Simulation summary

formula; space group; functional; ratio of bulk to shear moduli (K/G); speed of longitudinal sound waves [km s⁻¹]; transverse speed of sound [km s⁻¹]; average speed of sound [km s⁻¹]; characteristic Debye temperature Θ [K]; minimum lattice thermal conductivity κ_min [W/m-K]
Sr₂RuO₅; Pnma; DFT (r2SCAN); 1.97; 5.47; 3.01; 3.35; 422; 1.1